Computed values

With DFT-r2SCAN, we obtain for tetragonal Ga8 Mn1 Y2 in P4/mmm an energy of formation of -0.44 eV/atom.
Calculations on tetragonal Al1 Mg1 Pd5 in P4/mmm with DFT-r2SCAN yield an energy of formation of -0.54 eV/atom.
With r2SCAN+U+rVV10, we obtain for monoclinic Ag1 Cl6 Mo1 Tl1 in P2$_{1}$ an energy of formation of -1.00 eV/atom.
Calculations on orthorhombic Li3 Mo1 O4 in Pmmn with r2SCAN+U yield an energy of formation of -2.22 eV/atom.
Calculations on monoclinic Ge1 O3 Sr1 in P2$_{1}$/c with DFT-r2SCAN yield an energy of formation of -2.44 eV/atom.
With r2SCAN+rVV10, we obtain for monoclinic Eu2 Na1 Te3 in C2/c an energy of formation of -1.63 eV/atom.
With DFT-r2SCAN, we obtain for orthorhombic Sc5 Si6 in Cmmm an energy of formation of -0.76 eV/atom.
Calculations on monoclinic C$_{12}$H$_{10}$MnN$_{4}$O$_{10}$ in C2/c with r2SCAN+rVV10 yield an energy of formation of -0.63 eV/atom.
With r2SCAN+rVV10, we obtain for monoclinic Er2 K3 Pm1 Te6 in C2/m an energy of formation of -1.65 eV/atom.
With DFT-r2SCAN, we obtain for cubic C6 Cd1 Cs2 Fe1 N6 in Fm$\bar{3}$m an energy of formation of -0.19 eV/atom.
Calculations on tetragonal Ag1 Fe1 Pd6 in P4/mmm with DFT-r2SCAN yield an energy of formation of -0.10 eV/atom.
Calculations on monoclinic Bi1 Dy1 K2 Te4 in P2/m with r2SCAN+rVV10 yield an energy of formation of -1.19 eV/atom.
Calculations on Lu(OH)3 in R-3 with DFT-r2SCAN yield an energy of formation of -2.08 eV/atom.
With DFT-r2SCAN, we obtain for YW2Si2 in I4/mmm an energy of formation of -0.40 eV/atom.
Calculations on Sc3CrC3 in Cmcm with DFT-r2SCAN yield an energy of formation of -0.53 eV/atom.
With r2SCAN+rVV10, we obtain for orthorhombic K6 P5 Zn1 in Pmmn an energy of formation of -0.55 eV/atom.